Calculated properties

LiCs2PO4 (Cmc21)
functional: r2SCAN
largest Pockels coefficient: 2.48 pm/V
largest n3r: 10.6 pm/V
largest n3r over the permittivity along the field: 1.42 pm/V

Cd7ZnTe8 (F-43m)
functional: r2SCAN and r2SCAN+rVV10
largest Pockels coefficient: 6.12 pm/V
largest n3r: 127 pm/V
largest n3r over the permittivity along the field: 12.1 pm/V
refractive index: 2.749

TiTaP3O12 (R3c)
functional: r2SCAN
largest Pockels coefficient: 1.20 pm/V
largest n3r: 6.98 pm/V
largest n3r over the permittivity along the field: 0.63 pm/V

ZnCd2Te2Se (Cmc21)
functional: r2SCAN and r2SCAN+rVV10
largest Pockels coefficient: 4.34 pm/V
largest n3r: 82.8 pm/V
largest n3r over the permittivity along the field: 7.89 pm/V

Ti2FeNiSb2 (R3m)
functional: r2SCAN
largest Pockels coefficient: 2.38 pm/V
largest n3r: 219 pm/V
largest n3r over the permittivity along the field: 7.01 pm/V

silver gold aluminum telluride AgAuAl2Te4 (I-42m)
functional: r2SCAN and r2SCAN+rVV10
largest Pockels coefficient: 5.06 pm/V
largest n3r: 135 pm/V
largest n3r over the permittivity along the field: 11.8 pm/V

CdSiN2 (I-42d)
functional: r2SCAN
largest Pockels coefficient: 0.41 pm/V
largest n3r: 5.25 pm/V
largest n3r over the permittivity along the field: 0.44 pm/V

BaB4S7 (Pmn21)
functional: r2SCAN
largest Pockels coefficient: 1.49 pm/V
largest n3r: 22.1 pm/V
largest n3r over the permittivity along the field: 2.25 pm/V